Calculated properties

tetragonal SnZn<sub>4</sub>Se<sub>5</sub> (space group No. 119) | DFT (PBEsol) | hole mass (harmonic mean over directions): 0.725 m_e
trigonal SrZn<sub>2</sub>P<sub>2</sub> (space group No. 164) | DFT (PBEsol) | hole mass (harmonic mean over directions): 0.208 m_e
cubic Ba<sub>2</sub>GaNbO<sub>6</sub> (space group No. 225) | DFT (PBEsol) (remark: doubtful) | hole mass (harmonic mean over directions): 1.277 m_e
Ba4Sr2Te5S (space group Cm) | TM | hole mass (harmonic mean over directions): 0.454 m_e
tetragonal AgCaSbO<sub>4</sub> (space group No. 82) | TM | hole mass (harmonic mean over directions): 5.497 m_e
rhombohedral Mg<sub>4</sub>ZnSe<sub>5</sub> (space group No. 160) | mBEEF | hole mass (harmonic mean over directions): 0.569 m_e
rhombohedral AuSr2N (space group R-3m) | DFT (PBEsol) (remark: doubtful: two programs disagree under PBEsol) | hole mass (harmonic mean over directions): 2.031 m_e
monoclinic K<sub>4</sub>Li<sub>4</sub>TeSe<sub>3</sub> (space group No. 6) | DFT (PBEsol) | hole mass (harmonic mean over directions): 0.670 m_e | shear modulus (Hill average): 14.78 GPa | Young's modulus (Hill average): 36.56 GPa | highest zone-centre vibration of the computed cell: 327.9 cm⁻¹ | energy of mixing from KLiTe and KLiSe in the Pnma structure: 8.705 meV/atom | Poisson's ratio (Hill average): 0.237
tetragonal Al<sub>2</sub>TeSe<sub>4</sub> (space group No. 87) | DFT-LDA | hole mass (harmonic mean over directions): 0.810 m_e | shear modulus (Hill average): 23.35 GPa | Young's modulus (Hill average): 54.38 GPa | elastic constant C11: 55.68 GPa | elastic constant C12: -2.22 GPa | elastic constant C13: 14.84 GPa
monoclinic Cu<sub>2</sub>CdSiO<sub>4</sub> (space group No. 12) | DFT (r2SCAN) (remark: doubtful) | hole mass (harmonic mean over directions): 1.960 m_e
monoclinic Ag<sub>2</sub>Al<sub>2</sub>SSe<sub>3</sub> (space group No. 5) | r²SCAN+rVV10+SOC (remark: doubtful) | hole mass (harmonic mean over directions): 0.571 m_e
rhombohedral Zn<sub>5</sub>STe<sub>4</sub> (space group No. 160) | DFT (r2SCAN) | hole mass (harmonic mean over directions): 0.256 m_e